## Sc$_{2}$Ti$_{2}$Ge$_{2}$N in I4/mmm, #139, (100) face, 10.0 Å film
LDA results
remark: doubtful: it includes the strain energy of another functional's geometry
E$_{surf}$: 1.93 J/m2

## Cd$_{2}$HgS$_{2}$Te in I-4m2, #119, (100) face, 6.5 Å film
SevenNet-l3i5 (machine-learned potential) results
E$_{surf}$: 0.22 J/m2

## wolframite-type InVO4 in P2/c, (001) surface, 9.8 Å film
r2SCAN results
E$_{surf}$: 1.06 J/m2

## LaPdGaAl in R3m, (11-20) surface, 8.5 Å film
HSE06 results
remark: doubtful: it includes the strain energy of another functional's geometry
E$_{surf}$: 1.26 J/m2

## SrMgTiPt2 in I-4m2, (100) surface, 8.5 Å film
HSE06 results
remark: doubtful: it includes the strain energy of another functional's geometry
E$_{surf}$: 1.15 J/m2

## MoCuAl$_{4}$ in P4/mmm, #123, (101) face, 16.9 Å film
PET-OMAD-S (machine-learned potential) results
E$_{surf}$: 1.36 J/m2

## AuGaS2 in Cc, (010) surface, 4.2 Å film
r2SCAN+D3(BJ)-ATM+SOC results
remark: doubtful: it includes the strain energy of another functional's geometry
E$_{surf}$: 0.13 J/m2

## SnHgS$_{2}$ in P-3m1, #164, (11-20) face, 3.6 Å film
TM results
remark: doubtful: it includes the strain energy of another functional's geometry
E$_{surf}$: 0.27 J/m2

## Ni$_{2}$B in Fm-3m, #225, (311) face, 8.7 Å film
vdW-DF2 results
remark: doubtful: it includes the strain energy of another functional's geometry
E$_{surf}$: 1.96 J/m2

## MnRhP in Pnma, #62, (001) face, 3.5 Å film
r2SCAN results
E$_{surf}$: 1.41 J/m2

## TaMo3 in Fm-3m, (110) surface, 13.4 Å film
EAM (force field) results
E$_{surf}$: 2.21 J/m2

## Mg6IrPd2 in P-3m1, (0001) surface, 8.5 Å film
PBEsol results
E$_{surf}$: 1.04 J/m2